HSE06 predicts that Hg2SnGeP4 (space group I-4) (on the lattice of Hg2SnSiP4) has a calculated minimum direct band gap of 0.771 eV.
DD-RSH-CAM gives YAlN₂ (space group No. 156) (uniaxially strained by -1.5% along [11̄00]) a calculated minimum direct band gap of 3.896 eV.